DFT results

single W adatom on a 1-ML pseudomorphic Pd overlayer on Ru(0001) by RPBE (remark: the same calculation in r2SCAN+rVV10 missed its lab check on metal adatoms; functionals disagree on its spin; the added element's arrangement is assumed) -> adsorption energy from the free atom (negative if bound) -3.348 eV
single Rh adatom on 2 ML pseudomorphic Cu/Rh(111) by r²SCAN+rVV10 (remark: this method missed its lab check on metal adatoms; the program warned about an electronic state; the slab's magnetism may be an artefact; the added element's arrangement is assumed) -> adsorption energy from the free atom (negative if bound) -3.749 eV
single Ru adatom on Cu(100) with Mg in a quarter of its top layer by RPBE (remark: the same calculation in r2SCAN+rVV10 missed its lab check on metal adatoms; the adatom is metastable, as it's lower once it enters or rearranges the surface; the added element's arrangement is assumed) -> adsorption energy from the free atom (negative if bound) -3.322 eV
one Ir adatom on Ir(111) with substitutional Ag at x = 0.25 in the first atomic layer by DFT (PBEsol) (remark: the same calculation in r2SCAN+rVV10 missed its lab check on metal adatoms; the added element's arrangement is assumed) -> adsorption energy from the free atom (negative if bound) -6.668 eV
adsorbed W monomer on TiN(111) precovered with one monolayer of O in the positions of the next N atoms by rev-vdW-DF2 (remark: the same calculation in r2SCAN+rVV10 missed its lab check on metal adatoms; an idealized termination) -> adsorption energy from the free atom (negative if bound) -4.766 eV
isolated Mo adatom on 1 ML pseudomorphic Nb/Mo(110) by DFT (PBEsol) (remark: the same calculation in r2SCAN+rVV10 missed its lab check on metal adatoms; the added element's arrangement is assumed) -> adsorption energy from the free atom (negative if bound) -4.931 eV
isolated Cr adatom on Co(0001) by RPBE (remark: the same calculation in r2SCAN+rVV10 missed its lab check on metal adatoms; functionals disagree on its spin) -> adsorption energy from the free atom (negative if bound) -2.384 eV
adsorbed Cl monomer on clean NiSi(010) (Miller indices referred to the Pnma cell with shortest edge b) by RPBE (remark: not checked against measurements; probably depends on the cell's size; the thin slab distorts; the surface is metastable, as it has a lower form) -> adsorption energy from the free atom (negative if bound) -3.340 eV
isolated W adatom on 1 ML pseudomorphic Pd/W(110) by RPBE (remark: the same calculation in r2SCAN+rVV10 missed its lab check on metal adatoms; the added element's arrangement is assumed) -> adsorption energy from the free atom (negative if bound) -3.383 eV
single W adatom on Ta(110) with Sn in a quarter of its top layer by r²SCAN+rVV10 (remark: this method missed its lab check on metal adatoms; the added element's arrangement is assumed) -> adsorption energy from the free atom (negative if bound) -5.650 eV
single W adatom on monolayer h-BN by DFT (PBEsol) (remark: the same calculation in r2SCAN+rVV10 missed its lab check on metal adatoms) -> adsorption energy from the free atom (negative if bound) -0.321 eV
single chromium adatom on the hydrogen-terminated (111) surface of silicon (one hydrogen atom per top-layer atom) by rev-vdW-DF2 (remark: the same calculation in r2SCAN+rVV10 missed its lab check on metal adatoms) -> adsorption energy from the free atom (negative if bound) -1.093 eV